* first transition state in the aqueous cleavage of the Si-N bond of Si(OH)3-NHSiH3 (a cluster model of silicon nitride) by F⁻, 3 further explicit waters, etchant at 1 mol/L, associative path; at this point: Si-F forms: B3LYP-D4/C-PCM distance between the central Si and the leaving N 1.733 angstrom, magnitude of the imaginary wavenumber 126 cm-1, d(Si–F) of the forming bond 2.166 angstrom, bond angle between the attacking and departing groups 80 deg
* alpha-quartz SiO2 [P3221, #154], point defect As_Si: hybrid DFT (HSE06) dNN(As–O) at q = +1 1.66 angstrom, As displacement from the ideal lattice site, charge state +1 0.01 angstrom, dNN(As–O) at q = -1 1.81 angstrom, As displacement from the ideal lattice site, charge state -1 0.47 angstrom
* monoclinic HfO2, Sn_Hf–v_O, 3-fold Hf-coordinated O site, mean distance 2.08 Å, total magnetic moment 1 μB for q = -1 and 0 μB for q = -2: hybrid DFT (HSE06) (remark: such barriers missed their lab check, and real ones can be far lower) classical electron trapping barrier from configuration-coordinate potential energy curves, defect charge -1 before capture 0.00 eV, Marcus barrier for electron capture in charge state -1 0.00 eV
* the gas-phase reaction Mo(NtBu)2Et2 → Mo(NtBu)2HEt + C2H4: PBE0-D3(BJ) (remark: not checked against measurements) ΔrH(298 K) 122.9 kJ mol⁻¹, ΔS of reaction at T = 298 K and p = 1 bar 152 J/(mol K)
* metal-ferroelectric-metal stack of (001)-oriented P4mm BaTiO3 and Pt(001) electrodes at zero bias, 21 cation planes thick, ending in TiO2, fcc Pt strained to fit the film, abrupt single-domain model, planes counted from the interface that the polarization points away from: r2SCAN+rVV10 (remark: not checked against measurements) layer-averaged cation Bader charge (cation layer 13) 2.29 e, layer-averaged cation Bader charge (cation layer 14) 1.56 e, layer-averaged cation Bader charge (cation layer 15) 2.29 e, layer-averaged cation Bader charge (cation layer 16) 1.56 e, layer-averaged cation Bader charge (cation layer 17) 2.29 e, layer-averaged cation Bader charge (cation layer 18) 1.56 e
* gas-phase reaction MgH2 + NH3 → MgH(NH2) + H2: PBE0-D3(BJ) imaginary frequency of the transition state (absolute value) 1090 cm-1, transition-state N-H bond length (bond being broken) 1.420 angstrom, transition-state Mg-H bond length (bond being broken) 1.967 angstrom, TS H-H distance (new bond) 0.981 angstrom, d(Mg-N) of the forming bond in the transition state 2.009 angstrom
* Si-O cleavage by HF(aq) in SiH2(SiH3)-OH (cluster model of Si), 3 additional explicit H₂O, etchant at 1 mol L⁻¹, associative reaction path: ωB97M-V/SMD//B3LYP-D4 (remark: this method missed its lab check; the change with temperature is unreliable) effective activation Gibbs energy at 80 °C (maximum rise above the lowest preceding minimum, reactants included) 67.2 kJ mol⁻¹, per-bond log10 TST rate (rate in s⁻¹) for 1 M etchant at T = 80 °C 2.9
* Ta4N5 [I4/m, #87], point defect Cu_i: DFT (r2SCAN) QTAIM atomic charge q(Cu) 0.71 e, magnetic moment on the Cu atom 0.0 Bohr magnetons, relaxation volume 4.8 Å3, d_min(Cu-N) 2.12 angstrom